According to r²SCAN, Nb2AlB6 in P6/mmm has a magnitude of the Al quadrupole coupling constant of 2.84 MHz and a frequency of the uppermost Al NQR line of 0.852 MHz.
At the r²SCAN level, Ca4PdZn in P4/mmm shows a magnitude of the Zn quadrupole coupling constant of 2.10 MHz and a frequency of the uppermost Zn NQR line of 0.630 MHz.
According to r²SCAN, CaAuGa2 in Cmcm has a magnitude of the Ga quadrupole coupling constant of 12.0 MHz and a frequency of the uppermost Ga NQR line of 6.66 MHz.
According to r²SCAN, the Ca-La-Ni-In compound CaLa2Ni4In2 in C2/m has a magnitude of the La quadrupole coupling constant of 32.7 MHz, a frequency of the uppermost La NQR line of 7.00 MHz, an In-site V_zz of 18.0 ×10²¹ V/m², an asymmetry parameter of the electric field gradient at In of 0.16, a magnitude of the In quadrupole coupling constant of 335 MHz and a frequency of the uppermost In NQR line of 55.8 MHz.
According to r²SCAN, the Nb-Ru-Rh-Sn compound NbRuRhSn in I-4m2 has a magnitude of the Ru quadrupole coupling constant of 33.3 MHz, a frequency of the uppermost Ru NQR line of 9.98 MHz, a Rh-site V_zz of -2.86 ×10²¹ V/m², an asymmetry parameter of the electric field gradient at Rh of 0.00, a Sn-site V_zz of 5.06 ×10²¹ V/m² and an asymmetry parameter of the electric field gradient at Sn of 0.00.
At the r2SCAN+rVV10 level, zirconium niobium telluride (ZrNbTe3) in C2/m shows a magnitude of the Nb quadrupole coupling constant of 43.6 MHz and a frequency of the uppermost Nb NQR line of 7.00 MHz.
According to r²SCAN, bismuth niobate in C2 has a magnitude of the Nb quadrupole coupling constant of 114 MHz and a frequency of the uppermost Nb NQR line of 18.8 MHz.
At the r²SCAN level, strontium copper zirconium sulfide (Sr2CuZrS5) in Cmc21 shows a magnitude of the Zr quadrupole coupling constant of 20.6 MHz and a frequency of the uppermost Zr NQR line of 5.95 MHz.
According to r²SCAN, Sr2Ni2GeN in Immm has a magnitude of the Ni quadrupole coupling constant of 8.94 MHz, a frequency of the uppermost Ni NQR line of 4.71 MHz, a Ge-site V_zz of -7.37 ×10²¹ V/m², an asymmetry parameter of the electric field gradient at Ge of 0.62, a magnitude of the Ge quadrupole coupling constant of 34.9 MHz and a frequency of the uppermost Ge NQR line of 5.63 MHz.
According to r²SCAN, NbSBr in F-43m has a magnitude of the S quadrupole coupling constant of 2.88 MHz, a frequency of the uppermost S NQR line of 1.44 MHz, a Br-site V_zz of -12.1 ×10²¹ V/m², an asymmetry parameter of the electric field gradient at Br of 0.05, a magnitude of the Br quadrupole coupling constant of 90.3 MHz and a frequency of the uppermost Br NQR line of 45.2 MHz.
At the r2SCAN+rVV10 level, BN in P63/mmc shows a magnitude of the N quadrupole coupling constant of 0.095 MHz and a frequency of the uppermost N NQR line of 0.072 MHz.
At the r²SCAN level, LaCu4Ga in Cmmm shows a magnitude of the Ga quadrupole coupling constant of 7.58 MHz and a frequency of the uppermost Ga NQR line of 4.08 MHz.
According to r2SCAN+U, SrCu(CO3)2 in P-1 has a magnitude of the Cu quadrupole coupling constant of 84.8 MHz, a frequency of the uppermost Cu NQR line of 42.4 MHz, a C-site V_zz of 2.94 ×10²¹ V/m² and an asymmetry parameter of the electric field gradient at C of 0.28.
At the r²SCAN level, the Mg-Zr-Pd compound MgZrPd6 in P4/mmm shows a magnitude of the Zr quadrupole coupling constant of 2.58 MHz and a frequency of the uppermost Zr NQR line of 0.775 MHz.
According to r²SCAN, barium gallium aluminum silicide (Ba3GaAlSi2) in Imm2 has a magnitude of the Al quadrupole coupling constant of 3.89 MHz and a frequency of the uppermost Al NQR line of 1.12 MHz.
At the r²SCAN level, ordered GaSb0.5P0.5 in I-42d shows a magnitude of the Sb quadrupole coupling constant of 16.4 MHz, a frequency of the uppermost Sb NQR line of 4.91 MHz, a P-site V_zz of 0.61 ×10²¹ V/m² and an asymmetry parameter of the electric field gradient at P of 0.00.
At the r2SCAN+rVV10 level, anti-K2NiF4-type Ca4Bi2O shows a magnitude of the O quadrupole coupling constant of 1.85 MHz and a frequency of the uppermost O NQR line of 0.554 MHz.
At the r2SCAN+rVV10 level, potassium calcium iodide (K2CaI4) in Pbam shows a magnitude of the Ca quadrupole coupling constant of 1.38 MHz and a frequency of the uppermost Ca NQR line of 0.286 MHz.
At the r2SCAN+rVV10 level, the Ba-In-Bi compound BaInBi in Pnma shows a magnitude of the In quadrupole coupling constant of 116 MHz, a frequency of the uppermost In NQR line of 19.3 MHz, a Bi-site V_zz of -30.6 ×10²¹ V/m², an asymmetry parameter of the electric field gradient at Bi of 0.81, a magnitude of the Bi quadrupole coupling constant of 312 MHz and a frequency of the uppermost Bi NQR line of 49.1 MHz.
At the r2SCAN+U level, copper nickel tantalum oxide (Cu2NiTaO6) in P1 shows a magnitude of the Ta quadrupole coupling constant of 1134 MHz and a frequency of the uppermost Ta NQR line of 239 MHz.
At the r2SCAN+U level, zinc vanadium oxide (Zn2V3O8) in R-3m shows a magnitude of the V quadrupole coupling constant of 11.4 MHz and a frequency of the uppermost V NQR line of 2.43 MHz.
According to r²SCAN, Tl4CdV5O15Cl in P4 has a magnitude of the Cl quadrupole coupling constant of 15.0 MHz and a frequency of the uppermost Cl NQR line of 7.48 MHz.
According to r²SCAN, the Pt-Mn-Ga compound Pt2MnGa in P4/mmm has a magnitude of the Ga quadrupole coupling constant of 1.59 MHz and a frequency of the uppermost Ga NQR line of 0.796 MHz.
At the r2SCAN+U level, cesium magnesium neptunium fluoride (CsMgNpF6) in Imma shows a magnitude of the Mg quadrupole coupling constant of 7.61 MHz and a frequency of the uppermost Mg NQR line of 2.26 MHz.
According to r²SCAN, cerium silver scandium sulfide (CeAg2Sc2S6) in C2/m has a magnitude of the Sc quadrupole coupling constant of 5.63 MHz and a frequency of the uppermost Sc NQR line of 1.19 MHz.
At the r²SCAN level, RaLaMgRuO6 in I-4 shows a magnitude of the Ru quadrupole coupling constant of 8.58 MHz and a frequency of the uppermost Ru NQR line of 2.57 MHz.
At the r2SCAN+U level, potassium strontium manganese oxide (KSrMnO4) in P212121 shows a magnitude of the Sr quadrupole coupling constant of 33.7 MHz, a frequency of the uppermost Sr NQR line of 5.31 MHz, a Mn-site V_zz of 1.29 ×10²¹ V/m², an asymmetry parameter of the electric field gradient at Mn of 0.46, a magnitude of the Mn quadrupole coupling constant of 10.3 MHz and a frequency of the uppermost Mn NQR line of 2.97 MHz.
At the r2SCAN+U level, GdCoTeO6 in P-31c shows a magnitude of the Co quadrupole coupling constant of 0.262 MHz, a frequency of the uppermost Co NQR line of 0.056 MHz, a Te-site V_zz of 3.99 ×10²¹ V/m², an asymmetry parameter of the electric field gradient at Te of 0.00, an O-site V_zz of -9.92 ×10²¹ V/m² and an asymmetry parameter of the electric field gradient at O of 0.85.
At the r2SCAN+rVV10 level, niobium nickel telluride (Nb2NiTe6) in C2/m shows a magnitude of the Nb quadrupole coupling constant of 21.9 MHz and a frequency of the uppermost Nb NQR line of 3.55 MHz.
According to r2SCAN+U, NaCuPd2F8 in C2/m has a magnitude of the Cu quadrupole coupling constant of 148 MHz and a frequency of the uppermost Cu NQR line of 74.3 MHz.
According to r²SCAN, the Mg-Ta-Pd compound MgTaPd14 in P4/mmm has a magnitude of the Ta quadrupole coupling constant of 447 MHz and a frequency of the uppermost Ta NQR line of 95.8 MHz.
At the r²SCAN level, the La-Sc-Fe compound LaSc2Fe in P4/mmm shows a magnitude of the Sc quadrupole coupling constant of 2.43 MHz, a frequency of the uppermost Sc NQR line of 0.521 MHz, a Fe-site V_zz of 2.97 ×10²¹ V/m² and an asymmetry parameter of the electric field gradient at Fe of 0.00.